We ran r2SCAN on Ti2Si (#129) and found that its stiffness matrix element C33 is 310.6 GPa, its stiffness matrix element C44 is 83.04 GPa and its polycrystalline Poisson's ratio ν (Hill average) is 0.337.

When TaNbB4 (#191) (2/2 SL) is calculated with HSE06, the stiffness matrix element C33 is 490.9 GPa, the stiffness matrix element C44 is 226.9 GPa, the polycrystalline Poisson's ratio ν (Hill average) is 0.214, the polycrystalline longitudinal sound velocity is 7.987 km s⁻¹, the vt (polycrystal) is 4.819 km s⁻¹ and the Debye temperature (elastic) is 760.1 K.

When 1T-TaSe2 (P-3m1) is calculated with rev-vdW-DF2, the stiffness matrix element C33 is 48.89 GPa, the stiffness matrix element C44 is 17.13 GPa and the polycrystalline Poisson's ratio ν (Hill average) is 0.210.

When CoIr2Si2 (P-3m1) is calculated with PBEsol, the stiffness matrix element C33 is 437.7 GPa, the stiffness matrix element C44 is 128.7 GPa, the maximum phonon frequency at Γ (simulation cell) is 397.1 cm⁻¹, the polycrystalline Poisson's ratio ν (Hill average) is 0.300, the polycrystalline longitudinal sound velocity is 5.605 km s⁻¹ and the vt (polycrystal) is 2.995 km s⁻¹.